Computed values

HSE06 hybrid DFT predicts that Lu2O2Te [P-3m1] (-0.5% biaxial strain in the (10-10) plane) has a lattice constant c of 7.050 Å, a density of 9.488 g/cm³, a mean distance to the nearest neighbour of 2.386 Å, a shortest distance from Lu to its first shell of neighbours of 2.212 Å, a longest distance from Lu to its first shell of neighbours of 2.274 Å and a strain normal to the (10-10) plane of 0.372 %.
r2SCAN meta-GGA predicts that γ-molybdenum monocarbide [P-6m2] (+1% biaxial strain in the (10-10) plane) (remark: without LO-TO splitting) has a highest zone-center phonon frequency of 592 cm-1.
SevenNet-l3i5+D3(BJ) (machine-learned potential) gives Na2TlPO4 [I-42m] a volume of 14.7 Å³/atom.
r2SCAN meta-GGA gives magnesium tellurite molybdate [P312] (remark: doubtful) a mean electron effective mass of 1.69 m_e.